Simulation summary

Compound	Symmetry	Method	Elastic Debye temperature [K]
F1 O1 Sc1	Pnma	GGA-PBEsol	617.9